With r²SCAN, we obtain for AsC2GaZr4 [P-6m2, No. 187] a minimum Zr–C interatomic distance of 2.33 Å, a minimum Zr–As interatomic distance of 2.75 Å and a minimum Zr–Ga interatomic distance of 2.96 Å.